Computed values

With optB88-vdW//rev-vdW-DF2, we obtain for CH2CHCH adsorbate on NiSi2(111), Si-terminated (remark: the same calculation in rev-vdW-DF2 missed its lab check) a formation energy (against CH4(g) and H2(g)) of 2.64 eV.
With ωB97M-V//ωB97X-D3(BJ), we obtain for the gas-phase oxidative addition Pt(acac)2 + NH3 → PtH(acac)2(NH2) (acac: acetylacetonate) (remark: this method missed its lab check on transition metals' reaction enthalpies; a species has a lower, rearranged form) a reaction enthalpy at 298 K of 96.5 kJ/mol, a Gibbs energy of reaction at 100 °C and 1 bar of 147.2 kJ/mol, a Gibbs energy of reaction at 200 °C and 1 bar of 161.0 kJ/mol, a Gibbs energy of reaction at 300 °C and 1 bar of 174.7 kJ/mol and a Gibbs energy of reaction at 400 °C and 1 bar of 188.2 kJ/mol.
Calculations on the reaction N(CH3)2* → CH3NCH2* + H* on Co/Si-terminated CoSi(100) with optB88-vdW//rev-vdW-DF2 (remark: not checked against measurements) yield a reaction energy (each species adsorbed separately) of 0.32 eV.
With ωB97M-V/SMD//B3LYP-D4, we obtain for the second intermediate in the aqueous oxidation of the Si-Si bond of Si(OH)-Si at a corner of a ten-atom cage cut from silicon and capped with H, as on a (111) face (a cluster model of silicon) by H2O2 (3 further explicit waters, etchant at 1 mol/L, multistep oxidation; at this point: adduct) a Si-Si Wiberg bond order (bond to the leaving group) of 0.79, an intrinsic atomic orbital charge on the central Si of 0.66 e and an intrinsic atomic orbital charge on the leaving Si of 0.12 e.
With r2SCAN+rVV10, we obtain for an unsupported w-ZnO(11-20) film (P6_3mc, 14 cation layers) (pristine surface) (remark: not checked against measurements) a spacing between cation layers 1 and 2 (counted from the surface, mean of both faces) of 1.335 Å, a spacing between cation layers 2 and 3 (counted from the surface, mean of both faces) of 1.686 Å, a spacing between cation layers 3 and 4 (counted from the surface, mean of both faces) of 1.585 Å, a spacing between cation layers 4 and 5 (counted from the surface, mean of both faces) of 1.625 Å, a spacing between cation layers 5 and 6 (counted from the surface, mean of both faces) of 1.607 Å and a spacing between cation layers 6 and 7 (counted from the surface, mean of both faces) of 1.617 Å.
With transition-state theory on rev-vdW-DF2//r2SCAN+rVV10, we obtain for the reaction C5H14NSi* + H2 → SiMe3(NMe2) + H* at a full inhibitor layer of (dimethylamino)trimethylsilane (bound by SiMe3(NMe2) → SiC5H14N* + ½ H2; 1.8 per nm²) on Pt(111) (clean surface) (10 Pa gas pressure, 1.67 nm² cell) (remark: r2SCAN+rVV10 missed its lab check on layers' densities and losses) a Arrhenius activation energy of the reaction from the adsorbed state (250 °C) of 0.28 eV, a log10 of the rate constant of the reaction from the adsorbed state in s⁻¹ (250 °C) of 9.6, a log10 of the reverse rate constant in s⁻¹ (250 °C) of 6.0, a Arrhenius activation energy of desorption of the gaseous product (250 °C) of 0.92 eV, a log10 of the rate constant of desorption of the gaseous product in s⁻¹ (250 °C) of 9.8 and a log10 of the reaction probability per collision (250 °C) of -4.4.
With r2SCAN+rVV10, we obtain for a shorted capacitor of tetragonal (P4mm) PbTiO3 (001) between SrO-ended SrRuO3(001) electrodes (25 cation planes thick, ending in TiO2, cubic perovskite SrRuO3 strained to fit the film, abrupt single-domain model, planes counted from the interface that the polarization points away from) (remark: not checked against measurements) a density of states at the Fermi level in cation plane 7 of 7.3e-07 per eV per cation, a density of states at the Fermi level in cation plane 8 of 3.8e-07 per eV per cation, a density of states at the Fermi level in cation plane 9 of 6.4e-08 per eV per cation, a density of states at the Fermi level in cation plane 10 of 4.4e-08 per eV per cation, a density of states at the Fermi level in cation plane 11 of 1.7e-08 per eV per cation and a density of states at the Fermi level in cation plane 12 of 4e-08 per eV per cation.
With DFT-r2SCAN, we obtain for an O atom (bonded to 2 In and 1 Zn; 1.67 Å from the defect) at interstitial H (charge +1; as a hydroxyl; nearest metals Zn at 2.3 Å, Zn at 2.3 Å, In at 2.6 Å, In at 2.9 Å and In at 3.0 Å) in amorphous phase of In-Ga-Zn-O with 3:1:2 cation stoichiometry (remark: such values missed their lab check; a learned potential made the glass) a quadrupole coupling C_Q of ¹⁷O of 4.47 MHz and a field-gradient asymmetry η of 0.19.
Calculations on the gas-phase reaction Rh(EtCp)(chd) → Rh(chd) + EtCp (chd: 1,3-cyclohexadiene) with a collision-limit estimate on PBE0-D3(BJ) with Lindemann falloff (remark: not checked against measurements; a structure keeps a stray imaginary mode) yield a log10 of an upper bound on the rate constant in s⁻¹ (300 °C, in 100 Pa of N2) of -18.1.
With LAK, we obtain for lutetium germanide (LuGe2) (space group Cmcm, No. 63) (relaxed using the r2SCAN functional, c the shortest axis and b the longest) a product ρλ of resistivity and mean free path (constant mean free path, along a) of 12.1 ×10⁻¹⁶ Ω m², a product ρλ of resistivity and mean free path (constant mean free path, along b) of 22.8 ×10⁻¹⁶ Ω m², a product ρλ of resistivity and mean free path (constant mean free path, along c) of 9.60 ×10⁻¹⁶ Ω m² and a product ρλ of resistivity and mean free path (constant mean free path, from the conductivity's mean over directions) of 13.0 ×10⁻¹⁶ Ω m².
Calculations on the reaction O-H* + W(NtBu)2(NMe2)2 → O-W(NtBu)2(NMe2)* + HNMe2 (first ligand exchange) on α-cristobalite SiO2(101) with 4.9 single silanols per nm² (1.63 nm² cell) with r2SCAN+rVV10 yield a length of the new W-O bond in the product of 1.92 Å.
With RPBE//rev-vdW-DF2, we obtain for Cu(acac) adsorbed on Al-terminated θ-CuAl2(001) precovered with 10.9 O per nm² (1.83 nm² cell, acac: acetylacetonate) (remark: the same calculation in rev-vdW-DF2 missed its lab check on clean surfaces; the surface itself rearranges; a bond is so stretched that an adsorbate may be little more than its pieces; the layer rearranges into a higher form than its reference, and a lower one may exist; an adsorbed state may be short-lived; the layer has a lower arrangement that the search missed; the clean surface's cell may differ in width) a change in adsorption energy from the clean surface (positive if weaker) of 0.85 eV.